Simulation summary

* fluorite CaF₂, ε_[110] = -1.5%, uniaxial: r2SCAN density ρ 3.241 g cm⁻³, mean distance to the closest neighbouring atom 2.339 angstrom, min. Ca–1NN distance 2.339 angstrom, longest Ca–neighbour distance in the first coordination sphere 2.363 angstrom, average strain perpendicular to the loading direction 0.475 % [experimental value: unstrained CaF2 (CaF2 type, Fm-3m): density = 3.18 g/cm³]
* SrSnO3 (R-3): r2SCAN density ρ 5.708 g cm⁻³, mean distance to the closest neighbouring atom 2.144 angstrom, unit-cell parameter a 5.621 angstrom, cell length c 16.22 angstrom, average distance between Sr and its 6 nearest neighbours 2.537 angstrom [experimental value: SrSnO3 (perovskite, Pnma): density = 6.434 g/cm³ (from unit-cell volume)]